Calculated properties

At the r²SCAN with HSE06 band edges level, the point defect H_i in V2SnSrO8 (space group C2/c) shows a number of unpaired electrons (q = +1) of 0.00 and a number of unpaired electrons (q = 0) of 1.
According to DFT-r2SCAN, Hf4ZrN5 (space group I4/m) has a formation enthalpy of -1.90 eV atom⁻¹.